ωB97X-D3(BJ) predicts that the gas-phase abstraction Ru(cod)(CO)3 + CH3 → Ru(cyclo[CH2CH2CHCHCH2CHCHCH])(CO)3 + CH4 (cod: 1,5-cyclooctadiene) has a Hirshfeld charge on the Ru in the first product of 0.29 e, a C-H distance (new bond in the second product) of 1.10 Å, a C-H Mayer bond order (new bond in the second product) of 1.00 and a Hirshfeld charge on the C in the second product of -0.17 e.